Simulation summary

Q: What does r2SCAN+rVV10 give for the band of the antisymmetric N-H stretch of hydrogen-bonded NH2 bonded to N (mixed with the N-H stretch of NH bonded to Mo and N; one mode per cell) at the reacting site after the step N-MoF5* + N2H4 → N-MoF4(NHNH2)* + HF (earlier: MoF6 binds at N-H and loses F as HF; one surface proton had also moved) on β-Si<sub>3</sub>N<sub>4</sub>(0001) (NH<sub>2</sub>: 6.0 nm⁻², NH: 6.0 nm⁻²) (A<sub>cell</sub> = 1.5 nm²) (remark: such values missed their lab check in r2SCAN+rVV10; the product may have lower forms)?
A: The harmonic wavenumber is 3518 cm-1 and the harmonic wavenumber with D in place of H is 2596 cm-1.

Task: estimate the r2SCAN meta-GGA result for the fluorine–hydrogen complex (F<sub>i</sub>–H<sub>i</sub>) in alpha-quartz silica in P3<sub>2</sub>21 (charge 0, C1 symmetry, local vibrational mode: the 3rd highest of 3, mostly of atoms other than the defect's H and F, in a phonon gap) (remark: its lab check passed, but had no case like this).
Answer: harmonic wavenumber 914 cm-1 and harmonic wavenumber (72-site cell, one k-point) 893 cm-1